{"compound": "hydrogen-covered silicon (001)-2×1 surface containing nonrebonded SB steps", "system": "reaction SiH4(g) + H* → SiH3* + H2(g) (exchange with a surface group; the molecule's Si atom gives one of its own H atoms to the leaving group, and takes the surface's) at a surface Si atom at a step's edge, A = 4.73 nm² per surface cell", "method": "r²SCAN+rVV10", "remark": "not checked against measurements", "binding energy before reaction (negative if bound) [eV]": -0.18, "reaction energy after desorption of the gaseous product, relative to the separated reactants [eV]": -0.01, "E_rxn with the gaseous product still adsorbed, relative to the separated reactants [eV]": -0.04, "E_des of the gaseous product [eV]": 0.03}
{"compound": "amorphous SiO₂ with a surface OH concentration of 4.1 × 10¹⁴ cm⁻²", "system": "etch step (*O)2Si(OH)2 + HCOOH(g) → (*O)Si(OCHO)(OH)2 + *OH (HCOOH breaking the Si-O back bond; once the site has reacted with 1 H2O), initial d(Si-O) = 1.61, 1.63, 1.63, 1.63 Å at the reacting Si, 1.63 Å bond broken, cell area 1.45 nm²", "method": "rev-vdW-DF2//r²SCAN+rVV10", "remark": "not checked against measurements; one patch of a glass that a learned potential made; one site of one small amorphous model; the surface is metastable, as it has a lower form", "binding energy of the reactant to the surface (negative if bound) [eV]": -0.81, "reaction energy from separated reactants to product [eV]": 0.02, "energy of reaction from isolated reactants to product at the most favorable site sampled [eV]": -0.20}
{"compound": "Ge(111):H (1 H per top Ge)", "system": "etch step (*Ge)3GeF + HCl(g) → (*Ge)2GeClF + *GeH (HCl breaking the Ge-Ge back bond), simulation cell of 1.25 nm²", "method": "HSE06-D3(BJ)//r²SCAN+rVV10", "remark": "not checked against measurements", "binding energy of the reactant to the surface (negative if bound) [eV]": -0.35, "reaction energy from separated reactants to product [eV]": 0.20}
{"compound": "otherwise H-terminated 4H-SiC(0001̄)", "system": "reaction N2(g) → N2* (addition to dangling bonds; one N atom bonds to each site) at two neighbouring top atoms (bare C and bare C), A = 0.98 nm² per surface cell", "method": "rev-vdW-DF2//r²SCAN+rVV10", "remark": "not checked against measurements", "binding energy before reaction (negative if bound) [eV]": -0.11, "reaction energy relative to the separated reactants [eV]": -0.28}
{"compound": "a-HfO₂ with 6.7 F/nm²", "system": "etch step *HfF4 + HCl(g) → *HfF4-Cl + H (on 1 O) (HCl splitting its H-Cl bond), one Hf at the site coordinated before the step to O at 1.96, 2.03 and 2.03 Å and F at 2.16, 2.18, 2.25 and 2.43 Å, 1.19 nm² simulation cell", "method": "RPBE//r²SCAN+rVV10", "remark": "not checked against measurements; one patch of a glass that a learned potential made; one site of one small amorphous model; the surface is metastable, as it has a lower form", "initial-state adsorption energy E_ads (negative values indicate binding) [eV]": -0.18}
{"compound": "CuCl(110) slab", "system": "ligand transfer Cl* + Hacac → acac* + HCl, which hands acac to a top Cu atom (originally bonded to 3 Cl), surface area of 1.60 nm² per cell", "method": "HSE06-D3(BJ)//r²SCAN+rVV10", "remark": "not checked against measurements; the whole slab distorted, so it may not be the real surface", "initial-state adsorption energy E_ads (negative values indicate binding) [eV]": -0.95, "energy change from the separated reactants to the products as adsorbed, desorption not included [eV]": 1.25, "energy change of reaction at infinite separation of reactants and products, using the lowest-energy form of the surface found [eV]": 0.88}
{"compound": "β-Si₃N₄(0001) with surface group densities of 6.0 nm⁻² for NH₂ and 6.0 nm⁻² for NH", "system": "etch step (*N)2(*NH)Si(SH) + HF(g) → (*N)2(*NH)SiF + H2S(g) (HF replacing SH), simulation cell of 1.50 nm²", "method": "r²SCAN+rVV10", "remark": "not checked against measurements", "binding energy of the reactant to the surface (negative if bound) [eV]": -0.50, "relative energy of the separated products (separated reactants = 0) [eV]": -0.94, "energy of reaction from infinitely separated reactants to surface-bound products prior to desorption [eV]": -1.23, "desorption energy of the gas-phase product [eV]": 0.29}
{"compound": "bare GaN(10-10)", "system": "reaction SiMe3(NMe2) → SiMe3* + NMe2* (dissociative adsorption), 0.99 nm² cell", "method": "rev-vdW-DF2//r²SCAN+rVV10", "remark": "not checked against measurements", "binding energy before reaction (negative if bound) [eV]": -1.50, "reaction energy relative to the separated reactants [eV]": -1.86}